1. RhCo4 (space group I4/m): rVV10+SOC net spin moment 1.5 μB/atom